Calculated properties

Crystal	Symmetry	Case	Theory	¹⁷O nuclear quadrupole coupling e²Qq/h [MHz]	net unpaired spin inside the atomic Voronoi polyhedron [electrons]
ordered Hf₀.₅Zr₀.₅O₂	Pc, #7	substitutional Co impurity at the Hf site (Co_Hf), polar orthorhombic phase, Hf and Zr in alternate (001) planes, charge -1, spin 2, about C1 symmetry, nucleus: O with 1 Co at 1.86 Å, 1 Hf at 2.19 Å and 1 Zr at 2.23 Å, 1.86 Å from the atom with the most spin	r2SCAN on HSE06 geometries	-2.03	0.310
rutile tin dioxide	-	substitutional Al impurity at the Sn site adjacent to a substitutional Ta impurity at the Sn site (Al_Sn–Ta_Sn), charge +1, spin 1/2, about Cs symmetry, nucleus: O with 1 Al at 2.03 Å and 2 Sn at 2.21 to 2.25 Å, with the most spin	r2SCAN on HSE06 geometries	-8.76	0.684